Relaxed structures from a DFT study of an N vacancy near the interface of Si3N4 on the polar faces of Al0.25Ga0.75N

They can include metastable forms and reference structures, such as a clean host or a free molecule. Learned potentials proposed many of the starting structures, and made any amorphous part.

A reaction's end (Al20Ga55H22N145Si50, charge +2), relaxed in r2SCAN:
292
Lattice="11.4786 0 0 -0.4415 11.4701 0 -0.3003 -0.2072 23.7841" pbc="T T T"
H 7.248 10.341 -0.002
Ga 3.224 0.865 0.493
N 10.171 1.21 0.466
N 0.041 6.633 0.532
N 6.989 1.975 0.735
N 9.171 4.417 0.671
N 4.282 11.075 0.714
N 0.735 3.517 0.807
N 6.112 5.061 0.763
N 2.116 8.897 0.821
N 10.548 9.689 0.81
N 1.549 0.399 0.885
N 3.117 5.794 0.895
N 8.301 7.403 0.898
N 5.226 8.06 0.898
N 7.438 10.443 0.986
Ga 8.77 2.498 1.228
Ga 10.138 7.867 1.325
Al 9.226 10.968 1.304
Ga 6.512 0.288 1.428
Al 0.357 1.699 1.351
Ga 2.543 4.106 1.385
Ga 10.945 4.89 1.393
Ga 7.874 5.619 1.447
Al 4.766 6.286 1.445
Ga 1.785 7.04 1.358
Al 0.819 10.157 1.42
Ga 5.925 3.281 1.463
Ga 6.975 8.649 1.533
Ga 3.88 9.34 1.493
H 3.549 0.931 2.523
N 0.353 1.744 3.249
N 8.779 2.515 3.231
N 9.218 10.938 3.218
N 5.665 3.329 3.346
N 2.587 4.038 3.327
N 10.97 4.84 3.296
N 1.741 7.109 3.343
N 10.105 7.842 3.279
N 0.858 10.084 3.309
N 6.512 0.213 3.359
N 7.829 5.554 3.358
N 4.819 6.332 3.353
N 6.942 8.617 3.436
N 3.892 9.328 3.409
N 3.487 0.963 3.533
Ga 10.085 1.238 3.942
Al 3.042 5.829 3.914
Ga 10.535 9.647 3.932
Ga 1.641 0.435 3.952
Ga 7.009 1.998 3.963
Ga 3.906 2.8 4.023
Ga 0.804 3.51 3.953
Ga 9.204 4.287 3.952
Al 6.095 5.087 3.983
Ga -0.033 6.608 3.988
Ga 8.334 7.354 3.981
Al 5.214 8.081 4.013
Al 2.133 8.854 3.997
Ga 7.454 10.432 3.971
Ga 4.373 11.107 4.083
N 2.995 5.835 5.827
N 1.69 0.46 5.896
N 10.096 1.229 5.883
N 6.985 1.958 5.904
N 3.898 2.761 5.934
N 0.782 3.542 5.897
N 9.253 4.298 5.889
N 6.107 5.043 5.851
N -0.03 6.558 5.927
N 8.335 7.363 5.905
N 5.187 8.129 5.884
N 2.162 8.85 5.888
N 10.535 9.653 5.872
N 7.418 10.459 5.912
N 4.371 11.125 6.004
Ga 8.766 2.501 6.524
Ga 2.564 4.055 6.543
Al 10.985 4.801 6.519
Ga 7.877 5.56 6.503
Ga 4.77 6.319 6.523
Al 1.72 7.092 6.492
Ga 10.114 7.874 6.535
Ga 6.974 8.644 6.511
Al 3.889 9.357 6.541
Ga 9.21 10.916 6.548
Al 6.551 0.211 6.555
Ga 3.451 0.966 6.583
Ga 0.381 1.74 6.569
Ga 5.673 3.266 6.555
Ga 0.828 10.14 6.564
N 6.538 0.216 8.443
N 10.995 4.787 8.408
N 7.828 5.553 8.428
N 1.728 7.093 8.375
N 6.944 8.626 8.445
N 3.921 9.326 8.418
N 3.423 1.003 8.529
N 0.418 1.701 8.527
N 8.758 2.501 8.454
N 5.632 3.284 8.496
N 2.61 4.005 8.487
N 4.826 6.314 8.471
N 10.108 7.91 8.468
N 0.848 10.191 8.523
N 9.213 10.914 8.49
Ga 9.203 4.312 9.033
Ga -0.037 6.6 9.029
Ga 8.317 7.36 9.019
Al 5.222 8.089 9.037
Ga 10.088 1.234 9.119
Ga 6.983 1.998 9.106
Al 3.899 2.758 9.117
Ga 0.84 3.517 9.145
Al 6.109 5.034 9.058
Ga 3.02 5.815 9.1
Ga 2.153 8.853 9.122
Ga 7.43 10.406 9.094
Ga 4.309 11.132 9.078
Al 1.717 0.453 9.179
Ga 10.559 9.692 9.197
N 6.129 5.001 10.945
N -0.015 6.641 10.947
N 8.344 7.382 10.922
N 5.211 8.085 10.918
N 3.904 2.764 11.01
N 9.195 4.312 10.95
N 2.966 5.839 11.041
N 7.432 10.41 11.048
N 4.262 11.049 11.011
N 1.689 0.455 11.1
N 10.07 1.294 11.057
N 7.04 1.98 11.068
N 0.818 3.494 11.137
N 2.179 8.805 11.082
N 10.559 9.755 11.208
Ga 10.967 4.867 11.53
Ga 6.466 0.165 11.593
Al 8.788 2.579 11.583
Ga 5.672 3.231 11.639
Ga 7.861 5.62 11.582
Ga 4.784 6.271 11.562
Ga 10.1 7.9 11.602
Ga 6.983 8.596 11.566
Al 3.928 9.266 11.611
Ga 3.478 0.969 11.72
Al 0.352 1.705 11.665
Al 1.67 7.069 11.679
Ga 2.604 4.057 11.792
Ga 9.131 11.024 11.763
Ga 0.943 10.116 11.871
H 0.227 1.502 13.242
H 3.737 1.131 13.299
N 6.092 0.003 13.423
N 8.941 2.945 13.387
N 10.793 5.201 13.454
N 8.072 5.772 13.494
N 5.006 6.108 13.458
N 9.993 7.819 13.494
N 6.977 8.285 13.452
N 1.396 7.152 13.55
N 4.056 8.693 13.558
N 5.577 3.144 13.732
N 2.954 4.272 13.667
N 9.02 -0.003 13.803
N 1.578 9.838 13.816
H 6.55 3.393 13.949
H -0.015 4.536 13.87
Si 9.144 4.567 13.933
H 4.263 9.629 13.948
Si 8.395 7.415 13.998
Si 5.486 7.618 14.041
Si -0.213 6.841 14.111
Si 4.558 4.656 14.217
H 0.444 2.659 14.293
Si 2.383 8.347 14.313
Si 5.601 1.342 14.44
H 9.32 10.973 14.354
Si 6.956 11.182 14.483
Si 8.834 1.722 14.566
N 0.551 3.39 15.01
N 7.255 1.383 15.149
Si 2.174 3.895 15.127
Si 0.901 10.614 15.106
N 1.531 0.815 15.395
N 10.673 10.657 15.525
N 9.195 4.324 15.602
N 3.373 2.741 15.728
N 8.464 7.857 15.705
N 4.657 0.465 15.774
N 10.088 1.839 15.773
N 5.683 7.653 15.755
N 6.586 10.177 15.791
N -0.38 6.791 15.867
Si 10.609 3.461 16.022
N 4.715 4.838 15.954
N 2.807 8.052 16.01
Si -0.102 0.817 16.128
Si 3.031 1.179 16.155
H 9.04 5.122 16.203
N 1.955 5.244 16.267
Si 7.033 8.584 16.28
Si 9.805 7.586 16.734
Si 4.552 3.346 16.843
Si 4.37 7.93 16.75
N 1.283 10.032 16.752
Si 5.261 10.861 16.766
H 6.421 2.05 16.912
Si 0.497 5.75 17
Si 3.45 5.389 17.062
Si -0.369 10.202 17.141
Si 2.505 9.167 17.44
N 4.244 9.578 17.407
N 11.062 4.212 17.467
N 5.716 2.37 17.587
H 6.787 6.052 17.69
N 2.635 1.342 17.823
N 10.299 8.917 17.784
N -0.147 0.319 17.86
N 9.386 6.438 17.929
N 6.85 0.114 18.032
N 4.053 6.703 17.959
N 7.084 8.756 17.997
N 3.52 4.001 18.081
H 2.035 0.62 18.195
H 8.768 2.136 18.395
N 0.596 6.739 18.446
Si 7.917 5.997 18.63
Si 7.375 10.349 18.709
Si 2.665 2.742 18.801
Si 10.043 3.885 18.891
Si 5.956 1.286 19.001
N 9.61 2.203 18.964
Si 10.335 0.684 19.246
N 8.333 4.431 19.183
Si 10.55 6.51 19.209
N 2.099 8.848 19.187
N 8.969 10.664 19.353
Si 10.106 9.292 19.48
Si 6.499 8.119 19.553
Si 4.253 6.293 19.674
N 1.247 3.035 19.782
Si 1.59 7.27 19.788
N 4.991 0.002 19.858
N 10.895 4.979 19.933
N 3.706 2.353 20.111
N 5.406 4.925 20.058
N 2.549 5.862 20.132
N 7.491 6.859 20.098
N 4.89 7.936 20.124
N 6.364 2.499 20.235
N 9.899 7.769 20.162
N 6.636 9.755 20.151
Si 7.093 4.069 20.282
N 2.11 0.317 20.367
Si 1.093 4.663 20.442
Si 1.697 10.06 20.41
N -0.041 9.887 20.451
Si 4.879 3.387 20.616
Si 4.8 9.744 20.611
Si 3.725 0.75 20.664
Si 1.081 1.609 20.849
N 10.956 0.945 20.977
H -0.403 10.7 20.963
Si 8.694 7.377 21.306
N 0.702 7.384 21.423
H 0.152 8.243 21.373
N 3.156 9.913 21.497
Si 7.291 10.094 21.735
N 8.358 0.289 21.992
N 7.34 4.338 22.03
N 0.759 4.836 22.169
N 9.539 6.041 22.218
N 8.222 8.754 22.166
N 5.569 10.144 22.236
H 7.548 0.825 22.322
Si 9.787 1.264 22.337
N 4.532 3.675 22.31
N 3.948 0.94 22.419
N 1.615 2.313 22.353
N 10.079 3.043 22.364
H 5.474 6.191 22.415
Si -0.17 6.255 22.487
Si 8.948 4.425 22.676
Si 3.341 2.555 22.84
Si 5.788 4.799 22.785
Si 4.111 10.783 22.751
Si 0.316 3.366 22.863
H 1.885 8.66 23.583
H 10.202 9.458 23.569
H 7.95 7.357 23.67
H 4.955 7.906 23.661

A reaction's end (Al20Ga55H22N145Si50, charge +2), relaxed in r2SCAN:
292
Lattice="11.4786 0 0 -0.4415 11.4701 0 -0.3003 -0.2072 23.7841" pbc="T T T"
H 7.292 10.324 0.004
N 10.215 1.2 0.462
N 0.046 6.638 0.53
H 3.579 2.771 0.58
N 7.039 1.965 0.732
N 9.174 4.414 0.669
N 0.736 3.529 0.81
N 6.121 5.053 0.766
N 2.144 8.914 0.805
N 10.566 9.69 0.787
N 4.334 11.061 0.77
N 1.641 0.416 0.875
N 3.121 5.829 0.874
N 8.322 7.406 0.896
N 5.266 8.034 0.888
N 7.476 10.433 0.99
Ga 8.822 2.486 1.226
Al 0.412 1.681 1.339
Ga 1.786 7.081 1.348
Ga 10.153 7.874 1.324
Al 9.257 10.969 1.303
Ga 6.561 0.275 1.426
Ga 10.928 4.903 1.389
Ga 7.886 5.63 1.44
Al 4.78 6.276 1.448
Al 0.826 10.174 1.379
Ga 3.336 0.645 1.474
Ga 6.054 3.295 1.495
Ga 2.415 4.255 1.458
Ga 7.001 8.646 1.536
Ga 3.927 9.291 1.486
N 0.377 1.753 3.244
N 8.805 2.518 3.231
N 9.242 10.941 3.215
N 3.51 0.969 3.333
N 5.691 3.331 3.345
N 2.591 4.057 3.345
N 10.98 4.849 3.294
N 1.754 7.115 3.337
N 10.12 7.85 3.276
N 0.877 10.089 3.287
N 6.545 0.216 3.358
N 7.84 5.559 3.353
N 4.829 6.334 3.354
N 6.958 8.618 3.438
N 3.909 9.328 3.401
Ga 1.68 0.448 3.936
Ga 10.112 1.239 3.939
Al 3.058 5.847 3.935
Ga 10.56 9.655 3.927
Ga 7.037 1.994 3.968
Ga 3.916 2.763 3.964
Ga 0.802 3.512 3.965
Ga 9.215 4.292 3.953
Al 6.107 5.092 3.987
Ga -0.02 6.616 3.987
Ga 8.35 7.357 3.981
Al 5.23 8.087 4.015
Al 2.146 8.862 3.986
Ga 7.476 10.433 3.972
Ga 4.375 11.14 4.037
N 3.007 5.842 5.835
N 1.71 0.465 5.878
N 10.111 1.231 5.88
N 7 1.962 5.903
N 3.908 2.756 5.889
N 0.79 3.546 5.9
N 9.264 4.303 5.889
N 6.117 5.048 5.851
N -0.018 6.562 5.925
N 8.348 7.365 5.905
N 5.2 8.133 5.883
N 2.173 8.854 5.878
N 10.551 9.657 5.868
N 7.433 10.46 5.911
N 4.379 11.136 5.968
Al 6.56 0.212 6.542
Ga 8.781 2.504 6.524
Ga 5.678 3.266 6.54
Ga 2.581 4.052 6.529
Al 10.995 4.807 6.521
Ga 7.888 5.563 6.505
Ga 4.783 6.326 6.528
Al 1.73 7.099 6.495
Ga 10.126 7.879 6.535
Ga 6.987 8.646 6.512
Al 3.901 9.367 6.526
Ga 9.224 10.919 6.547
Ga 3.467 0.971 6.567
Ga 0.395 1.741 6.565
Ga 0.843 10.145 6.556
N 6.544 0.216 8.432
N 11.003 4.791 8.408
N 7.836 5.554 8.428
N 1.736 7.097 8.375
N 6.952 8.627 8.444
N 3.929 9.332 8.406
N 3.432 1.006 8.515
N 0.427 1.702 8.52
N 8.767 2.503 8.452
N 5.636 3.285 8.482
N 2.621 4.006 8.475
N 4.834 6.317 8.471
N 10.116 7.913 8.467
N 0.856 10.194 8.515
N 9.221 10.916 8.488
Ga 9.21 4.314 9.034
Ga -0.03 6.604 9.032
Ga 8.324 7.362 9.02
Al 5.228 8.093 9.035
Ga 10.096 1.235 9.117
Ga 6.988 1.999 9.099
Al 3.906 2.759 9.113
Ga 0.85 3.518 9.14
Al 6.115 5.034 9.055
Ga 3.027 5.816 9.098
Ga 2.162 8.858 9.12
Ga 7.437 10.409 9.091
Ga 4.316 11.135 9.073
Al 1.727 0.455 9.173
Ga 10.568 9.695 9.197
N 6.132 5 10.942
N -0.013 6.641 10.948
N 8.347 7.383 10.923
N 5.213 8.086 10.916
N 3.908 2.765 11.005
N 9.2 4.312 10.95
N 2.968 5.839 11.038
N 7.435 10.411 11.045
N 4.266 11.05 11.005
N 1.694 0.455 11.092
N 10.075 1.294 11.055
N 7.043 1.981 11.062
N 0.823 3.494 11.13
N 2.183 8.806 11.08
N 10.563 9.755 11.207
Ga 10.971 4.866 11.531
Ga 6.469 0.166 11.593
Al 8.791 2.578 11.581
Ga 5.675 3.23 11.64
Ga 7.864 5.62 11.583
Ga 4.787 6.27 11.562
Ga 10.102 7.901 11.605
Ga 6.985 8.596 11.567
Al 3.931 9.267 11.613
Ga 3.481 0.969 11.717
Al 0.358 1.706 11.66
Al 1.673 7.069 11.68
Ga 2.607 4.057 11.792
Ga 9.134 11.024 11.764
Ga 0.948 10.117 11.872
H 0.238 1.505 13.238
H 3.727 1.127 13.295
N 6.09 0.002 13.421
N 8.939 2.942 13.386
N 10.791 5.199 13.454
N 8.072 5.77 13.495
N 5.005 6.105 13.458
N 9.99 7.818 13.496
N 6.974 8.282 13.452
N 1.393 7.15 13.55
N 4.054 8.691 13.559
N 5.574 3.14 13.732
N 2.95 4.271 13.668
N 9.018 -0.007 13.802
N 1.575 9.835 13.816
H -0.018 4.534 13.874
Si 9.142 4.564 13.933
H 6.547 3.391 13.951
Si 8.391 7.414 14.002
Si 5.484 7.615 14.044
H 4.26 9.626 13.952
Si -0.216 6.839 14.115
Si 4.554 4.654 14.219
H 0.44 2.653 14.296
Si 2.38 8.343 14.316
Si 5.602 1.339 14.444
H 9.318 10.969 14.354
Si 6.954 11.177 14.484
Si 8.832 1.718 14.565
N 0.546 3.387 15.011
N 7.254 1.378 15.149
Si 2.169 3.893 15.129
Si 0.895 10.608 15.109
N 1.525 0.809 15.395
N 10.667 10.65 15.527
N 9.191 4.318 15.601
N 3.367 2.737 15.726
N 8.457 7.855 15.71
N 4.654 0.461 15.774
N 10.085 1.834 15.772
N 5.678 7.648 15.758
N 6.581 10.171 15.791
N -0.388 6.787 15.87
Si 10.605 3.456 16.024
N 4.707 4.833 15.957
N 2.8 8.044 16.012
Si -0.107 0.81 16.131
Si 3.025 1.175 16.156
H 9.031 5.115 16.203
N 1.947 5.24 16.269
Si 7.026 8.58 16.289
Si 9.796 7.581 16.74
Si 4.543 3.34 16.847
Si 4.363 7.924 16.752
N 1.276 10.024 16.753
Si 5.256 10.855 16.769
H 6.415 2.047 16.917
Si 0.489 5.746 17.004
Si 3.442 5.384 17.066
Si -0.376 10.195 17.144
Si 2.5 9.163 17.445
N 4.238 9.572 17.401
N 11.054 4.208 17.47
N 5.707 2.363 17.59
H 6.776 6.044 17.695
N 2.628 1.34 17.822
N 10.291 8.912 17.789
N -0.156 0.313 17.861
N 9.374 6.434 17.935
N 6.85 0.11 18.031
N 4.048 6.697 17.964
N 7.069 8.753 18.009
N 3.509 3.995 18.082
H 2.054 0.606 18.208
H 8.75 2.131 18.412
N 0.583 6.737 18.45
Si 7.904 5.993 18.637
Si 7.361 10.343 18.725
Si 2.651 2.737 18.804
Si 10.032 3.881 18.894
Si 5.942 1.269 19
N 9.601 2.199 18.968
Si 10.327 0.678 19.247
N 8.32 4.426 19.19
Si 10.537 6.508 19.216
N 2.091 8.846 19.191
N 8.958 10.66 19.359
Si 10.095 9.291 19.485
Si 6.477 8.118 19.566
Si 4.241 6.287 19.682
N 4.972 -0.023 19.828
N 1.233 3.027 19.789
Si 1.581 7.268 19.788
N 10.884 4.976 19.936
N 3.686 2.35 20.118
N 5.39 4.913 20.076
N 2.535 5.856 20.131
N 7.474 6.855 20.103
N 4.871 7.928 20.139
N 6.347 2.486 20.237
N 9.881 7.768 20.169
N 6.615 9.752 20.167
Si 7.076 4.055 20.284
N 2.113 0.312 20.369
Si 1.084 4.658 20.44
Si 1.689 10.057 20.423
N -0.051 9.882 20.456
Si 4.863 3.374 20.634
Si 4.771 9.741 20.644
Si 3.74 0.74 20.664
Si 1.081 1.594 20.858
N 10.951 0.938 20.976
H -0.413 10.693 20.969
Si 8.672 7.378 21.31
N 0.69 7.381 21.42
H 0.145 8.244 21.373
N 3.126 9.896 21.52
Si 7.248 10.092 21.757
N 8.349 0.284 22.009
N 7.326 4.323 22.034
N 0.752 4.835 22.17
N 9.527 6.037 22.221
N 8.188 8.747 22.179
H 7.542 0.835 22.323
Si 9.789 1.253 22.332
N 4.492 3.645 22.331
N 5.521 10.156 22.261
N 4.017 0.937 22.379
N 1.603 2.299 22.366
N 10.077 3.037 22.37
H 5.439 6.159 22.424
Si -0.179 6.254 22.48
Si 8.939 4.418 22.67
Si 3.327 2.43 22.757
Si 5.76 4.767 22.783
Si 4.04 10.817 22.792
Si 0.317 3.364 22.859
H 10.196 9.451 23.547
H 1.921 8.68 23.567
H 7.966 7.373 23.669
H 4.996 7.889 23.651

A reaction's end (Al20Ga55H22N145Si50, charge +2), relaxed in r2SCAN:
292
Lattice="11.4786 0 0 -0.4415 11.4701 0 -0.3003 -0.2072 23.7841" pbc="T T T"
H 7.284 10.319 0.002
N 10.207 1.194 0.454
N 0.05 6.624 0.528
N 7.027 1.96 0.732
N 9.188 4.405 0.671
N 0.751 3.513 0.807
N 6.124 5.041 0.764
N 3.122 5.783 0.802
N 2.148 8.883 0.805
N 10.575 9.68 0.785
N 4.322 11.074 0.778
N 1.643 0.407 0.88
N 8.319 7.388 0.894
N 5.259 8.041 0.874
N 7.478 10.425 0.987
Ga 8.805 2.483 1.224
Al 0.406 1.667 1.324
Ga 2.619 3.946 1.342
Ga 10.149 7.866 1.319
Al 9.26 10.961 1.295
Ga 6.557 0.269 1.421
Ga 3.349 0.776 1.425
Ga 10.964 4.872 1.39
Ga 7.895 5.604 1.441
Al 4.834 6.285 1.436
Ga 1.745 7.072 1.379
Al 0.842 10.172 1.378
Ga 5.958 3.256 1.46
Ga 7.007 8.642 1.53
Ga 3.92 9.316 1.484
N 0.381 1.743 3.232
N 8.808 2.507 3.226
N 9.245 10.93 3.209
N 3.511 0.966 3.326
N 5.692 3.318 3.338
N 2.623 4.053 3.277
N 10.986 4.836 3.291
N 4.809 6.315 3.317
N 1.773 7.082 3.319
N 10.126 7.837 3.271
N 0.883 10.068 3.283
N 6.547 0.205 3.353
N 7.841 5.548 3.352
N 6.957 8.603 3.43
N 3.911 9.317 3.396
Ga 1.691 0.437 3.914
Ga 10.118 1.231 3.93
Ga 0.829 3.508 3.925
Ga 9.22 4.278 3.947
Al 3.056 5.808 3.939
Ga 10.564 9.646 3.921
Ga 7.038 1.988 3.954
Ga 3.923 2.752 3.966
Al 6.107 5.071 3.971
Ga -0.022 6.597 3.982
Ga 8.353 7.345 3.976
Al 5.227 8.079 4.003
Al 2.155 8.849 3.98
Ga 7.477 10.424 3.965
Ga 4.369 11.139 4.023
N 6.116 5.041 5.837
N 3.01 5.826 5.828
N 1.714 0.451 5.865
N 10.114 1.222 5.872
N 7.003 1.953 5.894
N 3.91 2.747 5.889
N 0.803 3.538 5.872
N 9.268 4.293 5.882
N -0.011 6.553 5.916
N 8.351 7.355 5.898
N 5.201 8.116 5.87
N 2.176 8.836 5.869
N 10.553 9.646 5.861
N 7.435 10.449 5.904
N 4.38 11.124 5.958
Al 6.561 0.203 6.532
Ga 0.402 1.732 6.547
Ga 8.783 2.493 6.516
Ga 5.682 3.256 6.533
Ga 2.583 4.036 6.529
Al 11.003 4.793 6.507
Ga 7.891 5.553 6.496
Ga 4.787 6.314 6.524
Al 1.734 7.086 6.493
Ga 10.13 7.869 6.529
Ga 6.989 8.636 6.504
Al 3.904 9.356 6.516
Ga 0.846 10.135 6.546
Ga 9.227 10.909 6.54
Ga 3.469 0.959 6.559
N 6.546 0.208 8.424
N 8.77 2.494 8.445
N 11.008 4.78 8.396
N 7.838 5.545 8.42
N 1.74 7.087 8.371
N 6.954 8.618 8.437
N 3.932 9.322 8.397
N 3.435 0.997 8.508
N 0.431 1.694 8.507
N 5.64 3.277 8.477
N 2.624 3.997 8.472
N 4.837 6.308 8.466
N 10.12 7.902 8.461
N 0.86 10.184 8.507
N 9.224 10.906 8.482
Ga 9.214 4.305 9.026
Ga -0.027 6.593 9.027
Ga 8.326 7.353 9.015
Al 5.231 8.085 9.031
Ga 10.101 1.227 9.109
Ga 6.992 1.99 9.094
Al 3.91 2.749 9.107
Ga 0.852 3.508 9.134
Al 6.119 5.025 9.052
Ga 3.03 5.806 9.096
Ga 2.165 8.85 9.114
Ga 7.439 10.401 9.086
Ga 4.32 11.126 9.067
Al 1.729 0.447 9.164
Ga 10.571 9.685 9.191
N 9.203 4.306 10.944
N 6.135 4.993 10.94
N -0.01 6.634 10.944
N 8.35 7.376 10.918
N 5.216 8.079 10.912
N 10.079 1.288 11.048
N 3.911 2.758 11
N 2.972 5.832 11.036
N 7.437 10.405 11.041
N 4.269 11.042 11
N 1.694 0.447 11.083
N 7.046 1.974 11.057
N 0.826 3.487 11.125
N 2.186 8.798 11.075
N 10.566 9.747 11.201
Ga 10.974 4.859 11.528
Ga 6.471 0.16 11.592
Al 8.795 2.572 11.577
Ga 5.677 3.223 11.636
Ga 7.868 5.614 11.58
Ga 4.791 6.264 11.56
Ga 10.105 7.894 11.603
Ga 6.988 8.59 11.564
Al 3.934 9.261 11.609
Ga 3.481 0.961 11.712
Al 0.361 1.698 11.655
Al 1.676 7.063 11.678
Ga 2.611 4.049 11.789
Ga 9.137 11.018 11.758
Ga 0.95 10.111 11.867
H 0.242 1.5 13.233
H 3.711 1.116 13.288
N 6.094 0.004 13.423
N 8.944 2.939 13.382
N 10.795 5.195 13.452
N 8.075 5.766 13.492
N 5.009 6.103 13.457
N 1.396 7.146 13.55
N 9.993 7.814 13.495
N 6.977 8.28 13.451
N 4.057 8.688 13.557
N 5.578 3.137 13.73
N 2.953 4.268 13.664
N 9.022 -0.01 13.8
N 1.576 9.83 13.814
H 6.55 3.39 13.947
H -0.015 4.529 13.873
Si 9.147 4.56 13.931
H 4.262 9.623 13.949
Si 8.394 7.411 14.003
Si 5.487 7.613 14.044
Si -0.213 6.836 14.115
Si 4.557 4.651 14.218
H 0.444 2.65 14.301
Si 2.382 8.34 14.316
Si 5.612 1.34 14.45
H 9.322 10.966 14.352
Si 6.958 11.176 14.486
Si 8.838 1.716 14.563
N 0.55 3.386 15.013
Si 2.172 3.893 15.127
Si 0.897 10.604 15.107
N 7.262 1.378 15.151
N 1.528 0.806 15.389
N 10.669 10.647 15.527
N 9.196 4.316 15.6
N 3.37 2.739 15.726
N 8.459 7.853 15.713
N 4.659 0.466 15.776
N 10.091 1.833 15.771
N 5.681 7.651 15.759
N 6.587 10.175 15.798
N -0.386 6.786 15.871
Si 10.609 3.455 16.027
N 4.71 4.834 15.955
N 2.804 8.044 16.013
Si -0.103 0.807 16.13
Si 3.026 1.176 16.152
H 9.032 5.112 16.2
N 1.949 5.245 16.262
Si 7.029 8.582 16.294
Si 9.798 7.579 16.743
Si 4.367 7.928 16.754
N 1.278 10.021 16.753
Si 5.26 10.861 16.776
H 6.418 2.055 16.942
Si 4.543 3.344 16.851
Si 0.493 5.745 17.004
Si 3.444 5.39 17.061
Si -0.374 10.193 17.144
Si 2.503 9.165 17.448
N 4.239 9.575 17.403
N 11.057 4.208 17.474
N 5.702 2.37 17.606
H 6.781 6.04 17.701
N 2.618 1.343 17.813
N 10.295 8.909 17.793
N -0.155 0.31 17.86
N 9.38 6.431 17.941
N 6.836 0.114 18.047
N 4.051 6.698 17.966
N 7.068 8.755 18.014
N 3.504 4.005 18.078
H 2.046 0.609 18.204
H 8.748 2.132 18.424
N 0.592 6.733 18.454
Si 7.909 5.992 18.644
Si 7.356 10.348 18.732
Si 2.661 2.736 18.799
Si 10.037 3.88 18.901
Si 5.921 1.274 19.022
N 9.607 2.199 18.968
Si 10.331 0.677 19.248
N 8.324 4.426 19.201
Si 10.545 6.507 19.22
N 2.096 8.849 19.197
N 8.959 10.659 19.36
Si 10.099 9.291 19.488
Si 6.476 8.12 19.572
Si 4.248 6.284 19.684
N 1.253 3.027 19.799
Si 1.589 7.271 19.79
N 4.966 -0.026 19.861
N 10.895 4.974 19.945
N 3.728 2.338 20.07
N 5.389 4.907 20.098
N 2.545 5.861 20.15
N 7.477 6.859 20.106
N 4.872 7.924 20.148
N 9.89 7.767 20.175
N 6.613 9.752 20.175
N 6.355 2.481 20.265
Si 7.076 4.048 20.291
N 2.121 0.315 20.379
Si 1.097 4.654 20.444
Si 1.697 10.063 20.433
N -0.045 9.883 20.459
Si 3.739 0.762 20.692
Si 4.858 3.366 20.664
Si 4.768 9.745 20.659
Si 1.09 1.594 20.87
N 10.956 0.937 20.975
H -0.408 10.696 20.97
Si 8.675 7.38 21.312
N 0.698 7.379 21.431
H 0.159 8.246 21.387
N 3.124 9.891 21.542
Si 7.248 10.094 21.762
N 8.348 0.285 22.004
N 7.332 4.325 22.041
N 0.776 4.836 22.185
N 9.53 6.034 22.224
N 8.191 8.747 22.181
H 7.541 0.838 22.313
Si 9.79 1.251 22.329
N 5.521 10.155 22.274
N 4.013 0.958 22.407
N 1.605 2.291 22.374
N 10.081 3.038 22.363
N 4.472 3.648 22.357
H 5.432 6.154 22.434
Si -0.184 6.248 22.476
Si 8.945 4.412 22.675
Si 5.769 4.758 22.78
Si 4.04 10.829 22.804
Si 3.314 2.431 22.935
Si 0.32 3.35 22.862
H 10.209 9.444 23.545
H 2.779 5.573 23.562
H 5.005 7.922 23.639
H 1.917 8.66 23.566
H 7.963 7.351 23.667
